First-principles data

Task: estimate the rev-vdW-DF2//r2SCAN+rVV10 result for HCOOH* on m-HfO2(001) fluorinated with 7.6 bridging F per nm² (coverage 0.95 × 10¹⁴ cm⁻², molecular state) (remark: not checked against measurements; one of several forms of this termination; the surface is metastable, as it has a lower form).
Answer: adsorption energy, negative when adsorption is favourable -1.37 eV

Q: What does optB88-vdW//rev-vdW-DF2 give for SiH(CH3)3 adsorbed on Ir(111) precovered with 7.8 CH3 per nm² (1.03 nm² cell) (remark: the same calculation in rev-vdW-DF2 missed its lab check on clean surfaces)?
A: The surface binding energy of the adsorbate, Eb (negative if bound) is -0.43 eV.

Task: estimate the rev-vdW-DF2//r2SCAN+rVV10 result for tBuCOOH adsorbed on hydroxylated α-Al2O3(0001), with 15.3 bridging OH per nm² (coverage 0.73 × 10¹⁴ cm⁻², molecular state) (remark: not checked against measurements).
Answer: adsorption energy, negative when adsorption is favourable -1.03 eV

Q: What does r2SCAN+rVV10 give for O2 on the dehydroxylated, siloxane-bridged α-quartz SiO2(0001) surface (coverage 0.70 × 10¹⁴ cm⁻², molecular state) (remark: not checked against measurements)?
A: The adsorption energy, negative when adsorption is favourable is -0.12 eV.

Task: estimate the HSE06-D3//r2SCAN+rVV10 result for NF3 on mono-Cl-terminated Si(100)-(2×1), both dimer atoms carrying one Cl each (coverage 0.85 × 10¹⁴ cm⁻², molecular state) (remark: not checked against measurements; at best metastable, as a reacted form is lower in r2SCAN+rVV10).
Answer: adsorption energy, negative when adsorption is favourable -0.11 eV

Q: What does RPBE//rev-vdW-DF2 give for adsorbed CO2 on Ru(0001) (remark: the same calculation in rev-vdW-DF2 missed its lab check)?
A: The surface binding energy of the adsorbate, Eb (negative if bound) is 0.37 eV and the ΔEf (vs. H2O(g), CH4(g), H2(g)) is 2.39 eV.

Q: What does vdW-DF2 give for octafluorocyclobutane adsorbed on bare W(110) (coverage 0.88 × 10¹⁴ cm⁻², molecular state) (remark: the same calculation in r2SCAN+rVV10 missed its lab check)?
A: The adsorption energy, negative when adsorption is favourable is -0.32 eV.

Q: What does r2SCAN+rVV10 give for SiH2(NHtBu)2 adsorbed on Mo(110), with half a layer of O in threefold hollows (2×1) (coverage 0.55 × 10¹⁴ cm⁻², molecular state) (remark: not checked against measurements; at best metastable, as a reacted form is lower in r2SCAN+rVV10)?
A: The adsorption energy, negative when adsorption is favourable is -1.60 eV.

Task: estimate the rev-vdW-DF2//r2SCAN+rVV10 result for atomic H adsorbed on 4H-SiC(0001), with one H on each top Si atom (areal density of adsorbates: 1.02 nm⁻²) (remark: not checked against measurements; at best metastable, as a reacted form is lower in r2SCAN+rVV10; a bond of the surface opens).
Answer: adsorption energy, negative when adsorption is favourable -0.26 eV and energy of adsorption from half an isolated H2 molecule 2.17 eV

Task: estimate the r2SCAN+rVV10 result for Sn(NMe2)4 adsorbed on TiN(111), with a full layer of O in the places of the next N, and H on one O in three (coverage 1.08 per nm², intact) (remark: not checked against measurements; an idealized termination; at best metastable, as a reacted form is lower in r2SCAN+rVV10).
Answer: adsorption energy, negative when adsorption is favourable -0.85 eV

Q: What does r2SCAN+rVV10 give for SiMe3(NMe2) adsorbed on a free sheet of graphene (coverage 0.77 × 10¹⁴ cm⁻², molecular state) (remark: not checked against measurements)?
A: The adsorption energy, negative when adsorption is favourable is -0.53 eV.

Q: What does ωB97M-V//r2SCAN+rVV10 give for Ta(NMe2)5 adsorbed on bare bixbyite In2O3(111) (coverage 0.56 × 10¹⁴ cm⁻², molecular state) (remark: not checked against measurements; partly dissociated, with a bond stretched by over 18%)?
A: The adsorption energy, negative when adsorption is favourable is -2.39 eV.